First-principles data

Ru$_{2}$PdGa$_{3}$ in Cmmm, #65 / DFT-r2SCAN / elastic constant (C11): 335 GPa / elastic constant (C12): 153 GPa / elastic constant (C13): 152 GPa / elastic constant (C22): 303 GPa / elastic constant (C23): 137 GPa / elastic constant (C33): 325 GPa
Sr$_{2}$Fe$_{2}$OSe$_{2}$F$_{2}$ in I4/mmm, #139 / DFT-r2SCAN / electrons per atom (filled shells, Fe 3d): 6.3 / band centre from the valence band top (filled shells, Fe 3d): -3.09 eV / electrons per atom (filled shells, O 2p): 5.2 / band centre from the valence band top (filled shells, O 2p): -5.26 eV / electrons per atom (filled shells, Se 4p): 5.2 / band centre from the valence band top (filled shells, Se 4p): -3.05 eV
AgSc$_{5}$Te$_{8}$ in F$\bar{4}$3m, #216 / r2SCAN+rVV10 / mean Bader charge (Ag): 0.19 e / mean Bader charge (Sc): 1.70 e / mean Bader charge (Te): -1.09 e
BaLi2GeTe4 in I-42m / r2SCAN+rVV10 shifted to the HSE06 gap / refractive index at long wavelengths: 2.61 / electronic permittivity: 6.81 / refractive index at 589 nm: 2.96 / birefringence at long wavelengths: 0.069 / birefringence at 589 nm: 0.094 / onset of direct absorption at 1 per μm: 2.09 eV
alpha-Pt$_{2}$Si / DFT-r2SCAN / absorption of a small sphere in water (400 to 700 nm): 20 μm²/μm³ / absorption of a small sphere in water (700 to 1350 nm): 4.4 μm²/μm³
Th$_{2}$Pt$_{4}$BeSi$_{3}$ in P$\bar{4}$m2, #115 / DFT-r2SCAN / interband ε2 (3 eV): 13 / interband ε2 (5 eV): 9.8
Zr$_{3}$RhGa$_{5}$ in P$\bar{6}$2m, #189 / DFT-r2SCAN / wavelength (dip in reflectance): 420 nm / reflectance (dip in reflectance): 49 %
Sr2CrN3 in P-1 / DFT-r2SCAN / mean Bader charge (Sr): 1.50 e / mean Bader charge (Cr): 1.58 e / mean Bader charge (N): -1.53 e
MgPdAl in Pnma / DFT-r2SCAN / resistivity times mean free path along worst axis: 17.9 ×10⁻¹⁶ Ω m²
SrFeF5 in P21/c / r2SCAN+U / hole mass (along b): 6.4 m_e
NiRh$_{3}$Ir$_{3}$ in P6$_{3}$/m, #176 / DFT-r2SCAN / magnetisation: 0.26 T / spin polarisation at Fermi level: 6 %
Ca$_{3}$Bi$_{2}$Sb in P6$_{3}$/mcm, #193 / r2SCAN+rVV10 / colour CIELAB (L*): 68 / colour CIELAB (a*): 10 / colour CIELAB (b*): -3 / colour CIELAB (C*): 11